Calculations on a Ga atom (bonded to 5 O; 2.75 Å from the defect) at interstitial H (charge +1; as a hydroxyl; nearest metals Ga at 2.3 Å, Ga at 2.6 Å, Ga at 2.7 Å, Ga at 2.7 Å and Ga at 2.9 Å) in am-Ga2O3 with r²SCAN (remark: not checked against measurements; a learned potential made the glass; without the cell's charged background, about 0.2 eV higher per unit of positive charge; with the core hole its sign may differ) yield an initial-state contribution to the Ga 1s binding energy shift from the average over Ga atoms in the defect-free film of -0.15 eV and an initial-state Ga 1s core-level binding energy shift relative to the same atom in the defect-free structure of 0.12 eV.
With r²SCAN, we obtain for a Ga atom (bonded to 5 O; 3.96 Å from the defect) at interstitial H (charge -1; as a hydroxyl; nearest metals Ga at 2.5 Å, In at 2.7 Å, Ga at 2.8 Å, Ga at 3.0 Å and In at 3.1 Å) in amorphous In-Ga-O with In:Ga = 1:2 (remark: not checked against measurements; a learned potential made the glass; metals trap two of the electrons, and in HSE06 such forms are almost never as stable as charge +1; without the cell's charged background, about 0.2 eV higher per unit of positive charge; with the core hole its sign may differ) an initial-state contribution to the Ga 1s binding energy shift from the average over Ga atoms in the defect-free film of -0.20 eV and an initial-state Ga 1s core-level binding energy shift relative to the same atom in the defect-free structure of 0.01 eV.
Calculations on a Ga atom (bonded to 4 O; 2.39 Å from the defect) at interstitial H (charge -1; as a hydroxyl; nearest metals Ga at 2.4 Å, Ga at 2.6 Å, Zn at 2.6 Å, Ga at 2.7 Å and Zn at 2.9 Å) in amorphous Ga-Zn-O with Ga:Zn = 5:1 with r²SCAN (remark: not checked against measurements; a learned potential made the glass; metals trap two of the electrons; includes a lasting rearrangement of the glass; without the cell's charged background, about 0.2 eV higher per unit of positive charge; with the core hole its sign may differ) yield an initial-state contribution to the Ga 1s binding energy shift from the average over Ga atoms in the defect-free film of 0.45 eV and an initial-state Ga 1s core-level binding energy shift relative to the same atom in the defect-free structure of 0.37 eV.
With r²SCAN, we obtain for a Ga atom (bonded to 4 O; 3.38 Å from the defect) at an O vacancy holding two H (charge 0; as two H on metals; the missing O was bonded to 3 Ga; nearest metals Ga at 1.6 Å, Ga at 2.1 Å, Ga at 2.4 Å, In at 3.3 Å and Ga at 3.4 Å) in amorphous In-Ga oxide (In:Ga = 1:1) (remark: not checked against measurements; a learned potential made the glass; includes a lasting rearrangement of the glass; with the core hole its sign may differ) an initial-state contribution to the Ga 1s binding energy shift from the average over Ga atoms in the defect-free film of 0.26 eV and an initial-state Ga 1s core-level binding energy shift relative to the same atom in the defect-free structure of -0.05 eV.
Calculations on a Ga atom (neighbours O at 1.86, 1.97, 2.04 and 2.09 Å; H at 1.60 Å; nearest metal Zn at 2.91 Å; 1.6 Å from the defect) at an O vacancy holding two H (charge 0; as two H on metals; the missing O was bonded to 2 Ga and 2 Zn; nearest metals Zn at 1.7 Å, Ga at 2.0 Å, Ga at 2.2 Å, Zn at 2.4 Å and Zn at 3.5 Å) in amorphous Ga-Zn-O with Ga:Zn = 2:1 with r²SCAN (remark: not checked against measurements; a learned potential made the glass; with the core hole its sign may differ) yield an initial-state contribution to the Ga 1s binding energy shift from the average over Ga atoms in the defect-free film of 0.20 eV and an initial-state Ga 1s core-level binding energy shift relative to the same atom in the defect-free structure of 0.07 eV.
With r²SCAN, we obtain for a Ga atom (bonded to 4 O; 3.44 Å from the defect) at an O vacancy with one H 2.0 Å away (charge -1; as H on metal; the missing O was bonded to 1 In and 2 Ga; the metals nearest to the vacant site are Ga at 1.5 Å, In at 1.6 Å, Ga at 2.3 Å, Ga at 3.3 Å and Zn at 3.6 Å) in amorphous In-Ga-Zn oxide (In:Ga:Zn = 1:4:1) (remark: not checked against measurements; a learned potential made the glass; metals trap two of the electrons, and in HSE06 such forms are almost never as stable as charge +1; without the cell's charged background, about 0.2 eV higher per unit of positive charge; with the core hole its sign may differ) an initial-state contribution to the Ga 1s binding energy shift from the average over Ga atoms in the defect-free film of 0.14 eV and an initial-state Ga 1s core-level binding energy shift relative to the same atom in the defect-free structure of -0.02 eV.
Calculations on a Ga atom (bonded to 5 O; 2.59 Å from the defect) at interstitial H (charge +1; as a hydroxyl; nearest metals Ga at 2.5 Å, In at 2.6 Å, Ga at 2.6 Å, In at 2.6 Å and Ga at 2.7 Å) in amorphous In-Ga oxide (In:Ga = 1:5) with r²SCAN (remark: not checked against measurements; a learned potential made the glass; without the cell's charged background, about 0.2 eV higher per unit of positive charge; with the core hole its sign may differ) yield an initial-state contribution to the Ga 1s binding energy shift from the average over Ga atoms in the defect-free film of 0.43 eV and an initial-state Ga 1s core-level binding energy shift relative to the same atom in the defect-free structure of 0.17 eV.
With r²SCAN, we obtain for a Ga atom (bonded to 4 O; 3.32 Å from the defect) at an O vacancy (charge +2; the missing O was bonded to 1 In, 2 Ga and 1 Zn; nearest metals Zn at 2.2 Å, Ga at 2.3 Å, Ga at 2.3 Å, In at 2.5 Å and Ga at 3.3 Å) in a-In–Ga–Zn–O with cation ratio In:Ga:Zn = 2:3:1 (remark: not checked against measurements; a learned potential made the glass; includes a lasting rearrangement of the glass; without the cell's charged background, about 0.2 eV higher per unit of positive charge; with the core hole its sign may differ) an initial-state contribution to the Ga 1s binding energy shift from the average over Ga atoms in the defect-free film of 0.26 eV and an initial-state Ga 1s core-level binding energy shift relative to the same atom in the defect-free structure of 0.12 eV.
Calculations on a Ga atom (bonded to 4 O; to 5 O without the defect; 3.91 Å from the defect) at an O vacancy (charge +2; the missing O was bonded to 3 In and 1 Ga; nearest metals Ga at 2.2 Å, In at 2.3 Å, In at 2.8 Å and Ga at 3.9 Å) in a-In–Ga–Zn–O with cation ratio In:Ga:Zn = 10:1:1 with r²SCAN (remark: not checked against measurements; a learned potential made the glass; includes a lasting rearrangement of the glass; without the cell's charged background, about 0.2 eV higher per unit of positive charge; with the core hole its sign may differ) yield an initial-state contribution to the Ga 1s binding energy shift from the average over Ga atoms in the defect-free film of -0.26 eV and an initial-state Ga 1s core-level binding energy shift relative to the same atom in the defect-free structure of 0.12 eV.
With r²SCAN, we obtain for a Ga atom (bonded to 4 O; 3.80 Å from the defect) at interstitial H (charge -1; as H on metal; nearest metals Zn at 1.6 Å, Zn at 2.0 Å, Zn at 3.2 Å, Ga at 3.2 Å and Zn at 3.5 Å) in amorphous Ga-Zn-O with Ga:Zn = 1:1 (remark: not checked against measurements; a learned potential made the glass; usually not the lowest form at this charge; without the cell's charged background, about 0.2 eV higher per unit of positive charge; with the core hole its sign may differ) an initial-state contribution to the Ga 1s binding energy shift from the average over Ga atoms in the defect-free film of 0.60 eV and an initial-state Ga 1s core-level binding energy shift relative to the same atom in the defect-free structure of -0.09 eV.
With r²SCAN, we obtain for a Ga atom (bonded to 4 O; to 5 O without the defect; 3.68 Å from the defect) at an O vacancy (charge 0; the missing O was bonded to 1 In, 1 Ga and 1 Zn; nearest metals Zn at 1.6 Å, Ga at 1.6 Å, In at 2.2 Å, Ga at 3.2 Å and Ga at 3.7 Å) in amorphous In-Ga-Zn oxide (In:Ga:Zn = 3:2:1) (remark: not checked against measurements; a learned potential made the glass; with the core hole its sign may differ) an initial-state contribution to the Ga 1s binding energy shift from the average over Ga atoms in the defect-free film of 0.02 eV and an initial-state Ga 1s core-level binding energy shift relative to the same atom in the defect-free structure of -0.05 eV.
Calculations on a Ga atom (neighbours O at 1.78, 1.83, 1.84 and 1.96 Å; nearest metal Ga at 2.79 Å; 3.25 Å from the defect) at an O vacancy (charge +2; the missing O was bonded to 3 Ga; nearest metals Ga at 1.9 Å, Ga at 2.1 Å, Ga at 2.4 Å, Ga at 3.3 Å and Ga at 3.3 Å) in amorphous In-Ga-Zn oxide (In:Ga:Zn = 1:3:2) with r²SCAN (remark: not checked against measurements; a learned potential made the glass; includes a lasting rearrangement of the glass; without the cell's charged background, about 0.2 eV higher per unit of positive charge; with the core hole its sign may differ) yield an initial-state contribution to the Ga 1s binding energy shift from the average over Ga atoms in the defect-free film of 0.57 eV and an initial-state Ga 1s core-level binding energy shift relative to the same atom in the defect-free structure of 0.59 eV.